{"compound": "NiHfSc", "space_group": "Pnma", "system": "(001) slab, film 15.3 angstroms in thickness", "method": "optB86b-vdW", "remark": "doubtful: it includes the strain energy of another functional's geometry", "E_surf [J/m²]": 1.93}